First-principles data

r2SCAN+rVV10 predicts that the etch step (*NH)3SiF + HF(g) → (*NH)2SiF2 + *NH2 (HF breaking the Si-N back bond; NH in place of three of the site's O neighbours) on α-cristobalite SiO2(101) with 4.9 single silanols per nm² (1.63 nm² cell) has a length of the new Si-F bond in the product of 1.59 Å and a length of the new N-H bond in the product of 1.01 Å.
r2SCAN+rVV10 predicts that the etch step (*N)2(*NH)Si(OH) + HF(g) → (*N)(*NH)SiF(OH) + *NH (HF breaking the Si-N back bond (to *N)) on OH/NH-terminated β-Si₃N₄(0001) (6.0 OH/nm², 6.0 NH/nm²) (1.50 nm² cell) (remark: the surface is metastable, as it has a lower form) has a length of the new Si-F bond in the product of 1.61 Å and a length of the new N-H bond in the product of 1.02 Å.